Simulation summary

With r2SCAN+rVV10, we obtain for a surface Cu atom (bonded to 9 Cu, and to C of the adsorbate; 0.1 Å above the adsorbate-free surface's top heavy atom; one of 3 alike) beside the adsorbed product of the step Me* → CH2* + H* (earlier: Me is adsorbed alone) on clean Cu(111) (coverage = 1.14/nm2) (remark: the product may have lower forms) a d_min(Cu–Cu) of 2.49 Å, a max. Cu-Cu bond distance of 2.62 Å and a r(Cu_surf–C_ads) of 2.01 Å.